DFT results

At the DFT-LDA level, 3R graphite (C) (under biaxial strain of -1% in the (0001) plane) shows an energy relative to the unstrained cell of 8.924 meV/atom and a mean in-plane stress, positive in tension of -14.27 GPa.
According to DFT (PBEsol), the tungsten molybdenum silicide W₂MoSi₆ [C222] has a formation energy of -0.4 eV per atom.